Calculations on ordered Sc0.5In0.5N in R3m, no. 160 with rSCAN yield a calculated energy band gap of 1.58 eV.
With AM05+SOC, we obtain for MgCdSi2Sb4 in I-4, no. 82 (remark: doubtful: it includes the strain energy of another functional's geometry) a ΔHf of 0.04 eV/atom.
With DFT-PBEsol, we obtain for PtZnAg2 in P-6m2, no. 187 a volume per atom of 15.4 Å³/atom.
Calculations on GaAl4P5 in I-4m2 with DFT (r2SCAN) (remark: doubtful) yield an effective mass of electrons of 0.33 m_0.
With LDA+SOC, we obtain for Ti3Rh in Pm-3m, no. 221 a mean density of states in a window of roughly ±0.2 eV centred on EF of 1.856 states/eV per atom.
Calculations on Zr2TiCo6Ge3 in Immm, no. 71 with DFT-PBEsol yield an alloy formation enthalpy from the Fm-3m parent compounds TiCo2Ge and ZrCo2Ge of 6.269 meV atom⁻¹, a ν_VRH of 0.330, a polycrystalline P-wave velocity of 5.845 km s⁻¹, a transverse sound velocity vt of the polycrystalline aggregate of 2.943 km s⁻¹ and a θD^el of 418.4 K.
With DFT-PBEsol, we obtain for KSrHf2O6 in P4/mmm, no. 123 (on the lattice of KSrNb2O6) a nearest-neighbor distance averaged over all atoms of 2.161 Å and a mean Hf-site bond distance (CN = 6) of 2.002 Å.
Calculations on Ag3Bi in Pmmn with DFT (LDA) yield a volume per atom of 19.4 Å³/atom.